compound; space group; system; lab value; functional; result
chalcopyrite zinc silicon arsenide; -; gap: HSE06, wavelength: 589, thickness: 500; electronic permittivity = 10.308 (in the basal plane); r2SCAN with independent particles and HSE06's gap; "polarization-dependent absorption edge shift 0.13 eV; absorption coefficient at 589 nm 0.01 per μm; photovoltaic efficiency limit for an absorber thickness of 500 nm 12.0 %; electronic contribution to the relative permittivity at the independent-particle level 10.28"
BaCa2(AsO4)2; R-3; gap: HSE06, wavelength: 589, thickness: 500; -; r2SCAN with independent particles and HSE06's gap; "polarization-dependent absorption edge shift 0.04 eV; absorption coefficient at 589 nm 0.00 per μm; photovoltaic efficiency limit for an absorber thickness of 500 nm 0.0 %; electronic contribution to the relative permittivity at the independent-particle level 3.17; Abbe number V_d 54.7"
spinel Mn ferrite; Fd-3m; gap: HSE06, wavelength: 589, thickness: 30; -; r2SCAN+U with independent particles and HSE06's gap; "polarization-dependent absorption edge shift 0.00 eV; absorption coefficient at 589 nm 0.51 per μm; photovoltaic efficiency limit for an absorber thickness of 30 nm 5.1 %; electronic contribution to the relative permittivity at the independent-particle level 5.34"
VMnCuO4; Cmcm; gap: HSE06, wavelength: 589, thickness: 500; -; r2SCAN+U with independent particles and HSE06's gap; "polarization-dependent absorption edge shift 0.17 eV; absorption coefficient at 589 nm 0.00 per μm; photovoltaic efficiency limit for an absorber thickness of 500 nm 11.5 %; electronic contribution to the relative permittivity at the independent-particle level 5.79"